DFT results

Task: estimate the optPBE-vdW result for fluorine incorporated on the oxygen sublattice in infinite-layer CaCuO₂ (site fraction 1/16).
Answer: density of states within about 0.4 eV of the Fermi energy 0.165 states/eV per atom

Task: estimate the DFT (r2SCAN) result for a neutral fluorine interstitial defect in Pb8 S3 Se3 Te2 (space group #6) (relative to the pure elements, supercell of 32 atoms) (remark: doubtful: the cells may differ in a second way, such as a distortion that only some of them made, so their differences needn't come from the stated change).
Answer: defect formation energy -2.1 eV